Calculated properties

crystal  symmetry  functional  bulk modulus [GPa]
SnCuP  P-62m  PET-OMAD-S (machine-learned potential)  90
Sc2BaSnO6  R3  MACE-MPA-0 (machine-learned potential)  125
SrScZn2Ga2  P-3m1  PBEsol  62
TiRu2RhAl2  Cmmm  PET-OMat-S (machine-learned potential)  202
NiCu3Mg2  P-3m1  PBEsol  97
β-AlPt  -  optB88-vdW  181
Ti2Mo2Ru  I4/mmm  PET-OMat-S (machine-learned potential)  202
Rb6H4IBr  C2/m  HSE06  11
LaAuZn2Sn  I4mm  HSE06  77
Ta3Pt  Pm-3n  LDA  253
ScGeTe  P4/nmm  PBEsol  74
SrAg2S2  P-3m1  r2SCAN  61